Computed values

orthorhombic C₅H₆MnN₈ (space group Fdd2, orthorhombic) | r2SCAN+rVV10 | magnetic moment: 0.00 μB per atom
monoclinic Pa₂Fe₂Ge₂C (space group C2/m, monoclinic) | r²SCAN | magnetic moment: 0.00 μB per atom
Ca3PuN4 (space group P2/c) | r²SCAN | magnetic moment: 0.00 μB per atom
VNi2Pt8 (space group C2/m) | r²SCAN | magnetic moment: 0.17 μB per atom